Task: estimate the a mean-field microkinetic model on optB88-vdW//rev-vdW-DF2 (worse than guessing on published processes) result for Mo growth on Mo(110) by thermal ALD, half-cycle A: Mo(CH<sub>2</sub>CHCHCH<sub>2</sub>)<sub>3</sub>, half-cycle B: O<sub>3</sub> (doses: 10 Pa for 2 s then 100 Pa for 10 s, with 5 s purges) (remark: this model missed its lab check; depends on steps whose barriers are unknown; the precursor already loosens a ligand as it lands; the model has no sink for the precursor's carbon, so any that stays limits growth; saturation is unsure, as dense layers rebuild the surface; self-limited growth, with solid MoO2 favoured).
Answer: net areal density of Mo atoms added per cycle at 400 °C 1.8 atoms/nm²

Q: What does a mean-field microkinetic model on RPBE//rev-vdW-DF2 (worse than guessing on published processes) give for thermal ALD, film: Mo<sub>3</sub>Si, starting surface: Mo<sub>3</sub>Si(110), Si-terminated, pulse sequence: MoCl<sub>4</sub>, SiH<sub>3</sub>Cl (doses: 10 Pa for 2 s then 100 Pa for 10 s, with 5 s purges) (remark: this model missed its lab check; some by-products' volatility is assumed; no growth of Mo3Si; that may be false, as this functional puts deposition too far uphill)?
A: The net areal density of Mo atoms added per cycle at 100 °C is 0.056 atoms/nm² and the net areal density of Si atoms added per cycle at 100 °C is 0.11 atoms/nm².

Task: estimate the a mean-field microkinetic model on RPBE//rev-vdW-DF2 (worse than guessing on published processes) result for MoOCl<sub>4</sub>/SiCl<sub>4</sub>/H<sub>2</sub> thermal ALD of MoSi<sub>2</sub> (dosed in that order) on Si-terminated t-MoSi<sub>2</sub>(112) (t = tetragonal) (doses: 10 Pa for 2 s then 100 Pa for 10 s then 100 Pa for 10 s, with 5 s purges) (remark: this model missed its lab check; some by-products' volatility is assumed; saturation is unsure, as dense layers rebuild the surface; etching, with solid SiO2 favoured; that may be false, as this functional puts deposition too far uphill; etching may be this functional's error).
Answer: net areal density of Mo atoms added per cycle at 200 °C -0.74 atoms/nm² and net areal density of Si atoms added per cycle at 200 °C -1.5 atoms/nm²